DFT results

bixbyite indium(III) oxide [#206], chromium substitutional on indium (Cr<sub>In</sub>), charge +1, spin 1, on the In site with 6 O at a mean 2.19 Å, about C2 symmetry, nucleus: In with 6 O at 2.16 to 2.30 Å, 3.79 Å from the atom with the most spin, mean of 2 alike
functional: DD-PBE0 on HSE06 geometries
remark: the isotropic part lacks core polarization
isotropic part of the ¹¹⁵In hyperfine interaction: 10.2 MHz
¹¹⁵In dipolar hyperfine coupling T (A∥ = A<sub>iso</sub> + 2T): 0.46 MHz

IGZO (InGaZnO<sub>4</sub>) [#10], selenium substitutional on oxygen (Se<sub>O</sub>), Ga and Zn ordered in rows, charge +1, spin 1/2, on the O site with 2 Ga and 2 Zn at a mean 2.03 Å, about Cs symmetry, nucleus: In with 6 O at 2.13 to 2.25 Å, 4.65 Å from the atom with the most spin, mean of 2 alike
functional: PBEsol on HSE06 geometries
remark: this charge is never the stable one; the isotropic part lacks core polarization
isotropic part of the ¹¹⁵In hyperfine interaction: -15.2 MHz
¹¹⁵In dipolar hyperfine coupling T (A∥ = A<sub>iso</sub> + 2T): 0.96 MHz